Calculated properties

Compound; Symmetry; Case; Method; Remark; Result
wurtzite gallium nitride; -; H in an interstitial position neighboring Fe replacing Ga (H_i–Fe_Ga), charge +1, spin 5/2, about C3v symmetry, nucleus: Ga with 4 N at 1.94 to 1.95 Å, 3.32 Å from the atom with the most spin, mean of 6 alike; r2SCAN on HSE06 geometries; -; "C_Q(⁶⁹Ga) 4.23 MHz; local spin population from Voronoi analysis 0.012 electrons"
InGaZnO4; P2/m; W on In's site next to a vacancy of Zn, Ga and Zn ordered in rows, charge +2, spin 1/2, on the In site with 6 O at a mean 2.19 Å, about C1 symmetry, nucleus: Ga with 4 O at 1.85 to 1.88 Å, 2.54 Å from the atom with the most spin; HSE06; not fully relaxed; "C_Q(⁶⁹Ga) 13.8 MHz; asymmetry of the EFG tensor 0.77; local spin population from Voronoi analysis -0.004 electrons; site-projected net spin of s character (PAW sphere) -0.003 electrons; N_p↑ − N_p↓ in the atom's PAW sphere -0.005 electrons; atomic d spin population ρ_d (PAW sphere) 0.001 electrons"
β-gallium(III) oxide; -; Zn replacing Ga (ZnGa), charge +1, spin 1, on the Ga site with 4 O at a mean 1.84 Å, about Cs symmetry, nucleus: Ga with 4 O at 1.82 to 1.87 Å, 3.22 Å from the atom with the most spin, mean of 2 alike; HSE06; -; "C_Q(⁶⁹Ga) 20.9 MHz; asymmetry of the EFG tensor 0.81; local spin population from Voronoi analysis -0.003 electrons; site-projected net spin of s character (PAW sphere) -0.002 electrons; N_p↑ − N_p↓ in the atom's PAW sphere -0.003 electrons; atomic d spin population ρ_d (PAW sphere) 0.001 electrons"